Computed values

## Ir2CoNiRh2Al8 (space group Imm2)
DFT (LDA) results
calculated E<sub>gap</sub>: 0.00 eV

## ScRhNi<sub>4</sub> (space group F-43m), neutral Sc on the Rh site (Sc<sub>Rh</sub>), 24-atom supercell
DFT (LDA) results
N(E) within ~0.4 eV of E<sub>F</sub>: 1.308 states/eV per atom
cell spin magnetic moment: 0.001 μB
maximum spin magnetic moment on a single atom: 0.000 μB